First-principles data

When interstitial nickel in 2H-WSe₂ is calculated with DFT-HSE06, the distance from the Ni atom to its nearest neighbour, Se (charge +1) is 2.28 Å.